First-principles data

compound, symmetry, lab value, theory, result
CsBe4As2P, C2/m, -, hybrid DFT (HSE06), crystal density 4.071 g/cm^3; average distance from each atom to its closest neighbor 2.374 angstrom; a-axis length 6.523 angstrom; cell length b 3.766 angstrom; c-axis lattice parameter 11.82 angstrom; lattice parameter β (conventional cell) 100.6 degrees
Ir5NiSi6, C2/m, -, DFT (PBEsol), crystal density 12.31 g/cm^3; average distance from each atom to its closest neighbor 2.404 angstrom; a-axis length 13.14 angstrom; cell length b 3.864 angstrom; c-axis lattice parameter 6.634 angstrom; lattice parameter β (conventional cell) 107.9 degrees
ZnB2SiO6, R-3, -, DFT (r2SCAN), crystal density 4.253 g/cm^3; average distance from each atom to its closest neighbor 1.494 angstrom; a-axis length 4.504 angstrom; c-axis lattice parameter 14.07 angstrom; mean distance between the zinc site and the 6 closest atoms 2.136 angstrom
Re3PtS4Te4, R3m, -, DFT (r2SCAN), crystal density 8.233 g/cm^3; average distance from each atom to its closest neighbor 2.480 angstrom; a-axis length 6.996 angstrom; c-axis lattice parameter 19.88 angstrom; mean distance between the platinum site and the 3 closest atoms 2.459 angstrom
MgLi2SiS4, Aem2, -, DFT (PBEsol), crystal density 2.003 g/cm^3; average distance from each atom to its closest neighbor 2.198 angstrom; a-axis length 7.991 angstrom; cell length b 7.404 angstrom; c-axis lattice parameter 10.90 angstrom
HgAl2Te4, P-42m, "a = 6, c = 6.05 Å; HgAl2Te4 (phase not stated): density 5.81 g/cm³ (defect chalcopyrite structure uncertain)", hybrid DFT (HSE06), crystal density 5.549 g/cm^3; average distance from each atom to its closest neighbor 2.673 angstrom; a-axis length 5.986 angstrom; c-axis lattice parameter 6.389 angstrom; mean distance between the mercury site and the 4 closest atoms 2.825 angstrom
Mn5Fe2Co7, P4/mmm, -, DFT (PBEsol), crystal density 8.538 g/cm^3; average distance from each atom to its closest neighbor 2.427 angstrom; a-axis length 2.810 angstrom; c-axis lattice parameter 19.67 angstrom; mean first-shell distance ⟨R⟩ for the Co site 2.586 angstrom
AgRbK2Cl4, P2/m, -, hybrid DFT (HSE06), crystal density 2.703 g/cm^3; average distance from each atom to its closest neighbor 2.854 angstrom; a-axis length 7.577 angstrom; cell length b 4.577 angstrom; c-axis lattice parameter 7.656 angstrom; lattice parameter β (conventional cell) 107.0 degrees